Calculated properties

compound & symmetry & system & functional & remark & result \\
\hline
Ir(111)-(2×2) with 0.25 ML of O in fcc sites & - & surface Ir atom (bonded to 9 Ir, and to Cl of the adsorbate; 1.2 Å below the adsorbate-free surface's top heavy atom; one of 3 alike) beside reacted SiMe2Cl2 (split into C2H6ClSi (on Ir and O) and Cl (on Ir)), areal coverage of 0.98 per square nanometer & r²SCAN on r²SCAN+rVV10 geometries & other products may be lower & Bader atomic charge q(Ir) in the electronic ground state 0.07 e; Bader atomic charge q(Ir) in the core-hole final state, hole charge counted -0.09 e; range of initial-state Ir 4f7/2 core-level shifts among like atoms (max − min) 0.18 eV \\
TaN & P-62m & Ir replacing Ta (Ir_Ta), energetically preferred site among the inequivalent ones & r2SCAN & - & net Bader charge of iridium -0.22 e; local magnetic moment on Ir 0 μB; relaxation volume 0.2 Å3; d_min(Ir-N) 2.11 Å; d_min(Ir-Ta) 2.42 Å \\
Ti₂CN & I4₁/amd & Ir at an interstitial site (Irᵢ), ordered phase of the alloy & r2SCAN & - & net Bader charge of iridium -0.10 e; local magnetic moment on Ir 0 μB; relaxation volume 27.0 Å3; d_min(Ir-N) 1.94 Å; d_min(Ir-C) 1.94 Å; d_min(Ir-Ti) 2.11 Å \\
TiSi₂ & Cmcm & Ir diffusing by the vacancy mechanism, replacing silicon, paired with a silicon vacancy, with a < c < b & r2SCAN & - & QTAIM charge of Ir in the ground-state configuration -1.60 e; Ir magnetic moment in the lowest-energy configuration 0 μB; ground-state relaxation volume -0.9 Å3; closest Ir-Si contact in the lowest-energy structure 2.47 Å; closest Ir-Ti contact in the lowest-energy structure 2.58 Å \\